MnCoAlSi (space group F-43m) (-0.75% uniaxial strain along [111]) was studied in vdW-DF-C09, where its volume per atom equals 11.0 Å^3/atom.

A sheet of W2HfS3Se3 was studied in HSE03, where its computed E$_{gap}$ equals 0.71 eV.

Within PW91, MnSnTa$_{2}$O$_{8}$ (space group C2/m) is found to have a max. atomic spin moment m$_{s}$ of 4.257 μ_B.

Within PBE, a two-dimensional crystal of PbPS$_{3}$ (in-plane strain: +1%, biaxial) is found to have an electron affinity χ of 4.16 eV.